| Compound | Symmetry | Method | Remark | Result |
|---|---|---|---|---|
| Ti(0001) contact to tetragonal HfO2(001) | - | r2SCAN+rVV10 with HSE06 band edges | this method failed a lab check: a barrier's change between two metals on one substrate | electron barrier 1.06 eV; hole barrier 5.25 eV |
| LiPd(10-10) contact to rhombohedral InSe(0001) | - | r2SCAN+rVV10 with HSE06 band edges | this method failed a lab check: a barrier's change between two metals on one substrate | electron barrier -0.0906 eV; hole barrier 1.21 eV |
| Na2ZnSiS4 | No. 82 | DFT-r2SCAN | - | magnetic moment 0.0 μB per atom |
| KCl(100) on a BAs(110) substrate | - | r2SCAN+rVV10 | - | work of separation 0.187 J/m²; shortest distance across 3.48 Å; interface dipole -0.204 eV |
| Pm-3m VRh3(100) on Pmc21 AlGaN2(100) [wurtzite (11-20)] | - | r2SCAN+rVV10 | this method failed a lab check: work of separation | work of separation 3.92 J/m² |
| Pt3In2 | No. 194 | DFT-r2SCAN | - | bulk modulus 145 GPa |
| WC(10-11) on a PtSn(10-10) substrate | - | r2SCAN+rVV10 | - | work of separation 2.33 J/m²; shortest distance across 2.25 Å; contact potential -0.289 eV |
| CaF2(110) on a SrTa2O6(001) substrate, fit 2 | - | r2SCAN+rVV10 | - | work of separation 0.915 J/m²; shortest distance across 2.19 Å; interface dipole -0.829 eV |
| Hf(10-10) on a MgSiN2(100) substrate | - | r2SCAN+rVV10 | this method failed a lab check: work of separation | work of separation 3.66 J/m² |
| CaZn2P2(0001) on an InSe(0001) (P63/mmc) substrate | - | r2SCAN+rVV10 | - | work of separation 0.446 J/m²; shortest distance across 2.75 Å; interface dipole 0.549 eV |
| cubic GaN(110) on a TeO2(101) substrate | - | r2SCAN+rVV10 | - | work of separation 1.11 J/m²; shortest distance across 1.91 Å; interface dipole 0.586 eV |
| Mg(0001) on a Cr5B3(101) substrate, fit 2 | - | r2SCAN+rVV10 | - | work of separation 2.81 J/m²; shortest distance across 2.31 Å; contact potential -1.07 eV |
| P63/mmc Ti(0001) on Pnma PbBr2(001) | - | r2SCAN+rVV10 | this method failed a lab check: work of separation | work of separation 1.85 J/m² |
| P63/mmc Hf(10-10) on P42/mnm ZnSb2O6(101) | - | r2SCAN+rVV10 | - | shortest distance across 1.95 Å; interface dipole -1.82 eV |
| I-42d CuGaSe2(110) on I-42d CuInS2(110) | - | r2SCAN+rVV10 | - | work of separation 1.24 J/m²; shortest distance across 2.25 Å; interface dipole 0.00473 eV |
| InxGa1−xN (x = 0.125)/InxGa1−xN (x = 0.25) heterojunction, strained to In0.25Ga0.75N (0001) | - | HSE06 + spin-orbit coupling | - | electron barrier from the first layer into the second -0.247 eV; calculated first layer's gap 2.59 eV; calculated second layer's gap 2.26 eV |
| Nb2CS MAX phase | No. 194 | DFT-r2SCAN | - | magnetic moment 0.0 μB per atom |
| P41212 SiO2(100) on P63mc CdSe(11-20) | - | r2SCAN+rVV10 | - | work of separation 1.04 J/m²; shortest distance across 2.15 Å; interface dipole 2.46 eV |
| rhombohedral BaTiO3(11-20) on a LaTaO4(100) substrate | - | r2SCAN+rVV10 | - | work of separation 1.34 J/m²; shortest distance across 2.36 Å; interface dipole 0.272 eV |
| PbBr2(001)/MgB9N(0001) stack | - | r2SCAN+rVV10 with HSE06 band edges | - | valence offset (film less substrate) -1.84 eV; conduction offset (film less substrate) -0.677 eV |
| P6222 NbGe2(10-10) on P63mc CdS(11-20) | - | r2SCAN+rVV10 | this method failed a lab check: work of separation | work of separation 1.22 J/m² |
| Ta4NiP | No. 66 | DFT-r2SCAN | - | volume 15 Å³ per atom |
| NaMgZnAlS4 | P-42c | DFT-r2SCAN | - | formation energy -1.3 eV per atom |
| BiMgZnInO6 | Pna21 | HSE06 with spin-orbit coupling where it matters, over all directions | - | electron effective mass 0.28 electron masses |